Computed values

Q: What does PBEsol give for Mg-V codoped zincblende AlN with 8.33% and 4.17% of the cations replaced, respectively (relaxed lattice parameters and positions (zero stress), one Al42Mg4V2N48 SQS, no configurational averaging) (remark: not checked against measurements)?
A: The a is 4.407 Å.

Task: estimate the PBEsol on HSE06 geometries result for Mo in an interstitial position (Mo_i) in hexagonal gallium(III) nitride (charge +2, spin 1, about Cs symmetry, nucleus: Ga with 4 N at 1.93 to 1.96 Å, 3.88 Å from the atom with the most spin) (remark: the isotropic part lacks core polarization).
Answer: A_iso(⁶⁹Ga) 41.9 MHz and ⁶⁹Ga anisotropic hyperfine parameter b (A∥ = a + 2b) 2.46 MHz

Task: estimate the result of a mean-field microkinetic model on RPBE//rev-vdW-DF2 (worse than guessing on published processes) for thermal ALD of nickel films on Ni(111) from Ni(CH2CHCH2)2, with (CH3)3CNH2 as the second reactant (doses: 10 Pa for 2 s then 100 Pa for 10 s, with 5 s purges) (remark: this model missed its lab check; the model has no sink for the precursor's carbon, so any that stays limits growth; no growth of Ni, with solid C favoured; that may be false, as this functional puts deposition too far uphill).
Answer: net Ni deposition per ALD cycle at 200 °C 0.00 atoms/nm², net Ni deposition per ALD cycle at 300 °C 0.0069 atoms/nm² and net Ni deposition per ALD cycle at 400 °C 0.020 atoms/nm²

Task: estimate the HSE06 result for Si-site Fe (Fe_Si) in zinc-blende Si0.5Ge0.5 (an ordered alloy, charge -2, spin 2, about Td symmetry, nucleus: Si with 4 Ge at 2.39 to 2.41 Å, 7.87 Å from the atom with the most spin, mean of 12 alike) (remark: the isotropic part lacks core polarization).
Answer: ²⁹Si Fermi contact term -1.10 MHz and b(²⁹Si) (A∥ = a + 2b) -0.26 MHz

Q: What does HSE06 ΔSCF on r2SCAN geometries give for a Si-on-C antisite defect neighboring C-site Cl (Si_C–Cl_C) in 4H-silicon carbide (4H polytype, charge +3, on the C site with 4 Si at 1.89 Å, atom: Si with 4 Si at 2.12 to 2.17 Å, part of the defect) (remark: such values missed their lab check; the frozen core may make Si's shifts 10 to 20% too large)?
A: The ΔEB(Si 2p) relative to the perfect-crystal Si site average is -1.75 eV.

Task: estimate the harmonic transition-state theory on optB88-vdW//rev-vdW-DF2 result for the splitting of surface-bound CH3CH2I into surface-bound C2H5 and I on the molybdenum (110) surface already carrying 2.3 cyclopentadienyl ligands per square nanometer (A = 1.75 nm²) (remark: the same calculation in rev-vdW-DF2 missed its lab check on clean surfaces' barriers).
Answer: decadic logarithm of the forward rate coefficient in s⁻¹ at 200 °C 10.4, decadic logarithm of the forward rate coefficient in s⁻¹ at 300 °C 10.9, decadic logarithm of the forward rate coefficient in s⁻¹ at 400 °C 11.2 and log10 of the backward rate constant in site⁻¹ s⁻¹ at 300 °C and unit coverages -6.5

Task: estimate the DD-PBE0 on HSE06 geometries result for H in an interstitial position neighboring H in an interstitial position (H_i–H_i) in C-type yttrium(III) oxide (charge +1, spin 1/2, about C1 symmetry, nucleus: Y with 6 O at 2.28 to 2.30 Å and 1 H at 2.44 Å, 2.44 Å from the atom with the most spin) (remark: this charge is never the stable one).
Answer: net spin within the atom's Voronoi cell -0.002 electrons

Q: What does r²SCAN give for orthorhombic disilicon dinitride oxide (Cmc21) (sinoite structure, c < b < a convention, loaded in tension along [010], lateral stresses free to relax)?
A: The lateral strain normal to both the tensile axis and [100] at 15% elongation is -2.6 %, the lateral strain normal to both the tensile axis and [100] at 17.5% elongation is -3.3 %, the lateral strain normal to both the tensile axis and [100] at 20% elongation is -4.0 %, the lateral strain normal to both the tensile axis and [100] at 22.5% elongation is -4.7 %, the lateral strain normal to both the tensile axis and [100] at 25% elongation is -5.4 % and the lateral strain normal to both the tensile axis and [100] at 27.5% elongation is -6.2 %.

Task: estimate the r2SCAN+rVV10 result for polar o-ZrO2 with 6.25% of the cations replaced by Ca and 3.12% of the O sites left vacant as compensation ((001) film with εxx = εyy = +2% in the film plane, one quasirandom Zr30Ca2O62 supercell, monodomain, index 1 for the long axis, index 3 for the polarization direction relative to fluorite) (remark: not checked against measurements; the polar phase is strongly distorted; functionals disagree widely).
Answer: d33,f (clamped film, out-of-plane) -7.37 pm/V

Task: estimate the r²SCAN result for an In atom (bonded to 5 O; 3.27 Å from the defect) at interstitial H (charge -1; as H on metal; nearest metals Ga at 1.5 Å, In at 2.3 Å, Ga at 3.2 Å, In at 3.3 Å and Ga at 3.3 Å) in amorphous ternary oxide containing indium and gallium in a mole ratio of 1 to 1 (remark: not checked against measurements; a learned potential made the glass; usually not the lowest form at this charge; without the cell's charged background, about 0.2 eV higher per unit of positive charge; with the core hole its sign may differ).
Answer: initial-state ΔBE(In 1s) vs. the In mean in the defect-free film 0.35 eV and defect-induced initial-state shift in the In 1s binding energy of the same atom 0.30 eV

Q: What does r2SCAN with HSE06 band edges give for interstitial Ni in YAG (Y3Al5O12) (Ia-3d) (remark: a lower state may be missing; such peaks were too low in GaN)?
A: The photoluminescence peak energy for radiative recombination of a conduction-band electron with the defect in charge state +2 is 1.35 eV.

Task: estimate the rev-vdW-DF2 result for CCCH2CH2CHO* → CCCH2CH2CO* + H* on Ir(100).
Answer: C-H bond length in the transition state (breaking bond) 1.39 Å, TS imaginary mode frequency with a frozen slab (absolute value) 288 cm^-1, net atomic Bader charges summed over the adsorbate in the transition state -0.89 e and zero-point vibrational energy correction to the forward reaction barrier -0.06 eV

Task: estimate the rev-vdW-DF2 result for the tetragonal MoSi2(110) surface (Mo/Si-terminated) containing one Pd-on-Si point defect at a depth of 2.3 Å (remark: this method missed its lab check on pure metals).
Answer: formation energy of substitutional Pd on the Si site (referenced to the elemental solids) 2.07 eV and segregation energy relative to the equivalent site 4.5 Å below the surface (negative if this site is favored) -0.18 eV

Task: estimate the r2SCAN+rVV10 result for the band of the scissor of CH2 bonded to C and two Ru (2 modes per cell) at the reacting site after the step Et* → CH2=CH2* + H* (earlier: Et is adsorbed alone) on clean Ru(0001) (simulation cell of 1.0 nm²) (remark: not checked against measurements; the product may have lower forms).
Answer: out-of-plane IR intensity per cell 2.3 km/mol

Task: estimate the r²SCAN result for Si-site Mg neighboring Si-site B (Mg_Si–B_Si) in α-quartz silicon dioxide (q = -1) (remark: such values missed their lab check).
Answer: O 1s EB(defective) − EB(pristine) in the initial-state picture for an atom 4.0 Å from the defect centre -0.98 eV, Si 2p EB(defective) − EB(pristine) in the initial-state picture for an atom 4.1 Å from the defect centre -1.60 eV, Si 2p EB(defective) − EB(pristine) in the initial-state picture for an atom 4.3 Å from the defect centre -0.39 eV, Si 2p EB(defective) − EB(pristine) in the initial-state picture for an atom 4.4 Å from the defect centre -1.62 eV, O 1s EB(defective) − EB(pristine) in the initial-state picture for an atom 4.5 Å from the defect centre -1.19 eV and O 1s EB(defective) − EB(pristine) in the initial-state picture for an atom 5.0 Å from the defect centre -1.01 eV

Task: estimate the binary-encounter-Bethe (BEB) theory on Hartree-Fock orbitals with an ωB97M-V threshold result for gaseous GaF3(CO) (name: carbonyltrifluorogallium) (remark: this method missed its lab check; its ionization threshold is unsure).
Answer: maximum total electron ionization cross section σ_max 7.78 Å²

Q: What does rev-vdW-DF2//r2SCAN+rVV10 give for the removal of one surface atom as SiF4(g) on rearranged bare β-Si3N4(0001) after HF adsorption to a coverage of 9.3 nm⁻² (cell area 1.50 nm²) (remark: not checked against measurements; a rebuilt layer, which a real surface needn't reach; an upper bound)?
A: The energy required for removal at the least strongly held site found, any ligands being taken from the surface is 1.95 eV.

Q: What does HSE06 give for a substitutional Rh atom (Rh_C) in cubic diamond (carbon) (charge 0, spin 1/2, about C3v symmetry, nucleus: C with 4 C at 1.52 to 1.54 Å, 3.65 Å from the atom with the most spin, mean of 3 alike)?
A: The ¹³C isotropic hyperfine parameter a_iso is 7.89 MHz, the ¹³C anisotropic hyperfine parameter b (A∥ = a + 2b) is 1.09 MHz, the net spin within the atom's Voronoi cell is 0.007 electrons, the site-projected net spin of s character (PAW sphere) is 0.001 electrons and the p-orbital spin population in the atom's PAW sphere is 0.004 electrons.

Task: estimate the r²SCAN result for interstitial N in WC (P-6m2) (most stable site, N takes a site of C and pushes that atom out, N next to 1 C, host C displaced off the lattice sites).
Answer: shortest N-C interatomic distance 1.28 Å and d(N–V_C) with the vacancy at the nearest ideal C site 0.65 Å

Q: What does r2SCAN ΔSCF on r2SCAN+rVV10 geometries give for a surface Ti atom (bonded to 5 O, and to O of the adsorbate; 1.6 Å below the adsorbate-free surface's top heavy atom) beside intact adsorbed BuOH on hydroxylated (001) surface of anatase TiO2 with 4.7 terminal OH groups per nm² (θ = 0.78 nm⁻²) (remark: the real surface's full reconstruction is left out; less sure for a transition metal in a compound)?
A: The XPS chemical shift of Ti 2p3/2 from the substrate component is 0.03 eV, the Ti 2p3/2 initial-state shift vs. the substrate line is -0.14 eV and the Ti 2p3/2 core-level shift from the substrate line (final-state part only) is 0.17 eV.

Task: estimate the r²SCAN result for S migration by the vacancy mechanism in alpha-quartz GeO2 (P3121) (path: the lowest for long-range travel along one line, on O's site, paired with a vacancy of O, charge +2) (remark: a rival form or path lies close; depends on the cell's size; not checked against measurements).
Answer: volume of migration, defined as +∂Em/∂p -8.7 Å³, dE_m/dε for in-plane biaxial strain, (001) plane (ε > 0 in tension) -28 meV/%, (∂Em/∂ε)_min over orientations, uniaxial stress along [100], tension positive -103 meV/% and (∂Em/∂ε)_max over orientations, uniaxial stress along [100], tension positive 63 meV/%

Task: estimate the DD-PBE0 on r2SCAN geometries result for a single interstitial Sr atom in a-Si2N2O (Fermi energy at midgap) (remark: not checked against measurements; a learned potential made the glass; no lower charge was tried; the guest binds to a flaw of the glass in some cells).
Answer: stable charge state q 2 e

Task: estimate the DD-PBE0 result for interstitial Cl in amorphous In-Ga-Zn oxide (In:Ga:Zn = 2:1:1) (Fermi level at the conduction band minimum, against ½Cl2) (remark: a learned potential made the glass; not checked against measurements).
Answer: site-to-site standard deviation of the formation energy in charge state -1 0.52 eV

Task: estimate the HSE06 result for Hf-site La (La_Hf) in polar orthorhombic hafnium dioxide (Pca21) (charge 0, spin 1/2, about C1 symmetry, nucleus: Hf with 7 O at 2.02 to 2.25 Å, 2.1 Å from the atom with the most spin, mean of 2 alike) (remark: a lower, rearranged state exists; the electron may be partly the host's own; the isotropic part lacks core polarization).
Answer: isotropic hyperfine coupling constant of ¹⁷⁷Hf -24.7 MHz and dipolar ¹⁷⁷Hf hyperfine coupling constant T (A∥ = a_iso + 2T) -0.96 MHz

Q: What does PBEsol ΔSCF on HSE06 geometries give for a Si atom (bonded to 4 O at 1.58 to 1.81 Å; 3.9 Å from the defect's centre; 3.0 Å into the amorphous SiO2 from the interface) at an O vacancy (charge +1; spin moment 1 μB; 4.6 Å into the amorphous SiO2 from the interface) in a stack of heterostructure of SiO2 on 4H-SiC with (1-100) substrate orientation (remark: atoms' shifts narrowly missed their lab check; one small model of the interface; the mean of any spin-split line; atoms move off their sites; the frozen core made Si's shifts 12% too large in test molecules; includes this model's interface dipole; not converged with the cell's size)?
A: The Si 2p CLS vs. the mean BE inside defect-free 4H-SiC is 3.31 eV.

Task: estimate the rev-vdW-DF2 on r2SCAN+rVV10 geometries result for the reaction Si-O + HCl → Si-Cl + H-O of one molecule with one Si-O bond in amorphous SiO_x (x = 1.75) in a supercell of composition Si40O70 (average of 3 typical bonds) (remark: barely checked against measurements; the glass is a bond-switching model; probably about 0.2 eV too low, to judge by coupled cluster on molecules).
Answer: ΔE‡ (relative to the separated gas molecule and glass) 1.72 eV and ΔE‡ relative to the molecule's lowest minimum beside the bond 1.48 eV

Q: What does rev-vdW-DF2 give for an ordered monolayer of the carboxylic acid C19H38O2 (R-COOH → RCOO* + H*, R = octadecyl, H* on a surface anion) on clean rutile SnO2(110) (2-molecule cell, 4.66 molecules/nm²) (remark: not checked against measurements; sensitive to the slab's thickness; not every molecule is bonded to the surface; protons moved, so the layer isn't quite the equation's product)?
A: The reaction energy per molecule relative to the uncoated surface and gas-phase molecules (negative = favorable) is -3.29 eV and the area-normalised energy of reaction between the uncoated substrate and the vapour (negative when exothermic) is -15.3 eV/nm².

Task: estimate the r2SCAN+rVV10 result for a Janus monolayer of SnS-type Sn2STe with the SnS half above and the SnTe half below (relaxed from a polar initial structure) (remark: not checked against measurements).
Answer: shortest Sn-S bond distance (Sn coordination number 5) 2.57 Å, longest Sn–S bond length (5-fold coordinated Sn) 3.70 Å, shortest Sn-Te bond distance (Sn coordination number 5) 2.91 Å and longest Sn–Te bond length (5-fold coordinated Sn) 3.33 Å

Q: What does rev-vdW-DF2//r2SCAN+rVV10 give for the reaction Sc* + 3 F* + 3 Ga(NMe2)3(g) → Sc vacancy + Sc(NMe2)3(g) + 3 GaF(NMe2)2(g) at a top Sc atom (originally bonded to 6 F) on ScF3 (100) facet at its site of sixfold coordination (cell area 1.62 nm²) (remark: r2SCAN+rVV10 missed its lab check on which materials etch; includes a rearrangement of the surface; the vacancy's form may be peculiar to r2SCAN+rVV10)?
A: The overall reaction energy per atom removed is 6.22 eV.

Task: estimate the r²SCAN result for La-site Co (Co_La) in hexagonal lanthanum(III) oxide (total magnetization (μB): 3 for q = -1, 2 for q = -2, metastable minimum for q = -2) (remark: it has rearranged away from the named sites; from an extrapolated curve; such values missed their lab check).
Answer: Franck–Condon relaxation energy in charge state -2 after a vertical transition from charge state -1 1.38 eV

Q: What does binary-encounter-Bethe (BEB) theory on Hartree-Fock orbitals with an ωB97M-V threshold give for gaseous WOCl4(thf) (name: tetrachlorooxo(tetrahydrofuran)tungsten) (remark: not checked against measurements; its ionization threshold is unsure)?
A: The 100 eV total electron ionisation (EI) cross-section is 26.7 Å², the 200 eV total electron ionisation (EI) cross-section is 21.5 Å², the 500 eV total electron ionisation (EI) cross-section is 12.8 Å² and the 1000 eV total electron ionisation (EI) cross-section is 7.78 Å².

Task: estimate the HSE06 result for O-site N neighboring In-site Ga (N_O–Ga_In) in bixbyite indium sesquioxide (Ia-3) (charge 0, spin 1/2, on the In site with 6 O at a mean 2.19 Å, about C1 symmetry, nucleus: O with 4 In at 2.15 to 2.22 Å, 2.88 Å from the atom with the most spin).
Answer: ¹⁷O A-tensor eigenvalue of smallest magnitude -2.72 MHz, oxygen-17 hyperfine interaction tensor eigenvalue with the middle absolute value -3.08 MHz, ¹⁷O A-tensor eigenvalue of largest magnitude -18.5 MHz and core spin-polarisation contribution to A_iso(¹⁷O) 4.09 MHz